alpha-Zr (P6₃/mmc), -1.2% biaxial strain in the (0001) plane by DFT-LDA (remark: without LO-TO splitting) → top optical phonon 173 cm-1
ordered Mg₀.₅Zn₀.₅O (P4/mmm), +1.5% biaxial strain in the (001) plane by vdW-DF-cx (remark: without LO-TO splitting) → top optical phonon 522 cm-1
TiW₃C₂ (P6₃/mmc) by SevenNet-0 (machine-learned potential) (remark: without LO-TO splitting) → top optical phonon 542 cm-1
Mg₃Ag₂S₄ (P-43m) by DFT (PBEsol) (remark: without LO-TO splitting) → top optical phonon 329 cm-1
InGaPAs (P3m1) by DFT-LDA (remark: without LO-TO splitting) → top optical phonon 349 cm-1
InAlAsSb (Pmm2) by PW91 (remark: without LO-TO splitting) → top optical phonon 315 cm-1
ordered Mg₀.₅Cd₀.₅Se (P6₃mc) by DFT (PBE) (remark: without LO-TO splitting) → top optical phonon 302 cm-1
CaAgAs (P-62m), -1.6% biaxial strain in the (0001) plane by PET-MAD-S 1.6 (machine-learned potential) (remark: without LO-TO splitting) → top optical phonon 247 cm-1
ordered Ta₀.₅Nb₀.₅N (P3m1) by PET-OMAD-S (machine-learned potential) (remark: without LO-TO splitting) → top optical phonon 632 cm-1
WMoS4 (P-6m2), -2.4% biaxial strain in the (0001) plane by PBE+D3(BJ) (remark: without LO-TO splitting) → top optical phonon 476 cm-1
Mg₃As₂ (P-3m1), on the lattice of Mg3Sb2 by DFT (PBEsol) (remark: without LO-TO splitting) → top optical phonon 225 cm-1
B₂PN (P-4m2), -2.4% biaxial strain in the (001) plane, other dimensions held by r2SCAN meta-GGA (remark: without LO-TO splitting) → top optical phonon 959 cm-1
SnSrTi₂O₆ (Amm2) by MACE-MPA-0 (machine-learned potential) (remark: without LO-TO splitting) → top optical phonon 687 cm-1
YSc₂N₃ (Cmcm), -2.25% uniaxial strain along [010] by DFT (PBE) (remark: without LO-TO splitting) → top optical phonon 603 cm-1
AlMoPt2 (Pmm2) by MACE-MPA-0 (machine-learned potential) (remark: without LO-TO splitting) → top optical phonon 241 cm-1
ScIn₂GaN₄ (P3m1), at 5 GPa by DFT (PBE) (remark: without LO-TO splitting) → top optical phonon 674 cm-1